Computed values

monoclinic Ca<sub>2</sub>NSbZn [#11], +1% isotropic strain within the (100) plane
functional: SCAN0
calculated VBM–CBM gap: 1.8 eV

orthorhombic CoMo<sub>5</sub>Ta<sub>2</sub> [#47]
functional: HISS
calculated VBM–CBM gap: 0.0 eV

Pt5LiAg2 [I4/mmm], -3% biaxial strain in the (001) plane
functional: DFT-PBEsol
calculated VBM–CBM gap: 0.0 eV

triclinic C<sub>27</sub>H<sub>22</sub>N<sub>2</sub>O [#2], external pressure of 1 GPa
functional: HSE06+D3(BJ)
calculated VBM–CBM gap: 2.5 eV

hexagonal C<sub>6</sub>CrV<sub>2</sub> [#191], in the unit cell of V<sub>2</sub>CrB<sub>6</sub>
functional: r²SCAN+SOC
calculated VBM–CBM gap: 0.0 eV

orthorhombic Br<sub>3</sub>I<sub>3</sub>K<sub>2</sub>S [#42], +1.6% isotropic strain within the (001) plane
functional: DFT-HSE06
calculated VBM–CBM gap: 1.5 eV

MgZn4SSe4 [I-4m2]
functional: DFT-HSE06
calculated VBM–CBM gap: 2.8 eV

rhombohedral Ga<sub>5</sub>In<sub>2</sub>P<sub>7</sub> [#160], uniaxial strain ε = +4.5% along [0001]
functional: LAK
calculated VBM–CBM gap: 1.4 eV

rhombohedral Mg<sub>2</sub>SSe<sub>4</sub>Zn<sub>3</sub> [#160], +3% (10-10) biaxial strain, out-of-plane dimension fixed
functional: DFT-PBEsol
calculated VBM–CBM gap: 1.2 eV

monoclinic AlSTe [#14]
functional: DFT-HSE06
calculated VBM–CBM gap: 0.0 eV

orthorhombic CuF<sub>2</sub> [#64]
functional: r²SCAN+D3(BJ)
remark: not the ground state
calculated VBM–CBM gap: 1.1 eV

trigonal Ba<sub>2</sub>GaO<sub>8</sub>Sc<sub>3</sub> [#143]
functional: DFT-HSE06
calculated VBM–CBM gap: 4.8 eV